Computed values

- AgZn2GaO4 [Pmn21]: DD-RSH-CAM with spin-orbit coupling calculated excess of the smallest direct bandgap over the fundamental bandgap at the DD-RSH-CAM level 0.03 eV
- stannite Cu2ZnSiTe4: DD-RSH-CAM with spin-orbit coupling calculated excess of the smallest direct bandgap over the fundamental bandgap at the DD-RSH-CAM level 0.13 eV
- MgCd2Se2S [Cmc2_1, orthorhombic]: DD-RSH-CAM with spin-orbit coupling calculated excess of the smallest direct bandgap over the fundamental bandgap at the DD-RSH-CAM level 0.00 eV
- Na4OBr2 [I4/mmm, tetragonal]: DD-RSH-CAM with spin-orbit coupling calculated excess of the smallest direct bandgap over the fundamental bandgap at the DD-RSH-CAM level 0.00 eV
- geikielite (MgTiO3) [R-3]: DD-RSH-CAM calculated excess of the smallest direct bandgap over the fundamental bandgap at the DD-RSH-CAM level 0.02 eV
- ZnInAsTe [R3m, rhombohedral]: DD-RSH-CAM with spin-orbit coupling calculated excess of the smallest direct bandgap over the fundamental bandgap at the DD-RSH-CAM level 0.00 eV
- NaInO2 (sodium indate) [R-3m, rhombohedral]: DD-RSH-CAM with spin-orbit coupling calculated excess of the smallest direct bandgap over the fundamental bandgap at the DD-RSH-CAM level 0.09 eV
- ordered Sr0.75Ca0.25HfO3 [Pm, monoclinic]: DD-RSH-CAM with spin-orbit coupling calculated excess of the smallest direct bandgap over the fundamental bandgap at the DD-RSH-CAM level 0.00 eV